bare Ta(110) surface, ordered monolayer of the thiol C6H6S (R-SH → RS* + ½ H2, R = phenyl), 3.72 molecules/nm², 2 per cell by BEEF-vdW on rev-vdW-DF2 geometries (remark: not checked against measurements) -> substrate workfunction (WF) before SAM deposition 5.01 eV